When Br6KU (C2/m, No. 12) is calculated with r2SCAN+rVV10, the ΔE to next VB (same spin) is 0.31 eV. We ran HSE06 hybrid DFT on AlLa3S7Zn (P6_3, No. 173) and found that its calculated energy band gap is 3.3 eV.